trilithium nitride [No. 191] by PET-OMAD-S (machine-learned potential) => energy per atom referenced to the Pm-3m structure -12.18 meV atom⁻¹
SmNiO3 [Pm-3m], started as P4/mmm by MACE-MPA-0 (machine-learned potential) => energy per atom referenced to the Pm-3m structure 0.00 meV atom⁻¹
Si [Cmcm] by rev-vdW-DF2 => energy per atom referenced to the Pm-3m structure 0.33 meV atom⁻¹
Sc3GaO [No. 15] by BEEF-vdW (remark: doubtful: it includes the strain energy of another functional's geometry) => energy per atom referenced to the Pm-3m structure 91.89 meV atom⁻¹
CsGaCl3 [Fm-3m] by WC (remark: doubtful: it includes the strain energy of another functional's geometry) => energy per atom referenced to the Pm-3m structure -31.76 meV atom⁻¹
caesium magnesium fluoride [No. 221], started as I4/mcm by LDA => energy per atom referenced to the Pm-3m structure -0.02 meV atom⁻¹
PbHfS3 [No. 161] by PET-OMat-S (machine-learned potential) => energy per atom referenced to the Pm-3m structure -171.1 meV atom⁻¹
CsPbBr3 [I4/mcm] by PBEsol => energy per atom referenced to the Pm-3m structure -13.16 meV atom⁻¹
TaIr3 [No. 139] by RPA@r2SCAN => energy per atom referenced to the Pm-3m structure 68.36 meV atom⁻¹
cubic strontium hafnium oxide, started as Pmmm by PBEsol => energy per atom referenced to the Pm-3m structure 0.00 meV atom⁻¹
niobium trialuminide [No. 25] by RPA@r2SCAN => energy per atom referenced to the Pm-3m structure 19.96 meV atom⁻¹
lanthanum monoantimonide [No. 123] by vdW-DF (remark: doubtful: it includes the strain energy of another functional's geometry) => energy per atom referenced to the Pm-3m structure -10.48 meV atom⁻¹
Pd3Al [No. 139] by LDA (remark: doubtful: it includes the strain energy of another functional's geometry) => energy per atom referenced to the Pm-3m structure 6.78 meV atom⁻¹
uranium monoarsenide [No. 194] by WC (remark: doubtful: it includes the strain energy of another functional's geometry) => energy per atom referenced to the Pm-3m structure 441.1 meV atom⁻¹
Au3Cu [No. 194] by LAK (remark: doubtful: it includes the strain energy of another functional's geometry) => energy per atom referenced to the Pm-3m structure 2.97 meV atom⁻¹